Calculated properties

With PBEsol, we obtain for the LaTiPt2Zn (100) surface in I-4m2, no. 119 (4.0 Å film) a surface energy of 1.50 J/m².

With HSE06, we obtain for LaIrGa3 in Fmm2, no. 42 an electronic density of states near the Fermi level (within about 0.4 eV) of 0.464 states/eV per atom.

Calculations on the trigonal Te (0001) surface (11.9 Å film) with BLYP yield an IP of 4.90 eV. Measurements on Te (P3121) find an ionisation energy of 4.9 eV (photoemission threshold).

Calculations on Te replacing Cu (TeCu) in low-temperature orthorhombic La2CuO4 (1 in 4) with PBEsol yield an electronic density of states near the Fermi level (within about 0.4 eV) of 0.111 states/eV per atom.

Calculations on Nb replacing Ta (NbTa) (next to 3 Ge, 5 Si, 2 Ta and 2 Ti) in ordered TaTi3Si2.5Ge1.5 in Pm, no. 6 (1 in 4) with rev-vdW-DF2 (remark: doubtful: it includes the strain energy of another functional's geometry) yield an energy of substitution of -0.23 eV.

With HSE06, we obtain for Cr replacing Nb (CrNb) in Sr2AlNbO6 in Fm-3m, no. 225 (1 in 4) (remark: doubtful) a theoretical maximum gap around the Fermi energy of 1.880 eV.

With r2SCAN+SOC, we obtain for VHf2TaC4 in R-3m, no. 166 an electronic density of states near the Fermi level (within about 0.4 eV) of 0.320 states/eV per atom.

Calculations on the (100) surface of Co4Ni in C2/m (7.1 Å film) with MS-PBEl yield a net magnetization of 1.57 μB per atom.

With r2SCAN, we obtain for a (110)-oriented film of Hf3Nb2C3N2 (about 9 Å thick (on the ordered crystal's own axes)) an electronic density of states near the Fermi level (within about 0.2 eV) of 0.267 states/eV per atom.

Calculations on the BaSi2 (10-11) surface in P6/mmm, no. 191 (11.6 Å film) with LDA (remark: doubtful) yield an electronic density of states near the Fermi level (within about 0.2 eV) of 0.472 states/eV per atom.

With r2SCAN, we obtain for Pb3O4 in Pbam, no. 55 a lattice parameter a of 6.953 Å, a unit cell dimension b of 9.948 Å and a lattice parameter c of 3.449 Å.

Calculations on Sn replacing Sc (SnSc) (site 1 of 3) in ordered Sc0.5In0.5N in P3m1, no. 156 (1 in 9) with r2SCAN yield a lattice parameter a of 3.578 Å, a lattice parameter c of 16.35 Å, an average distance from the dopant site to its 4 nearest neighbors of 2.092 Å and a relative change in mean atomic volume of 1.662 %.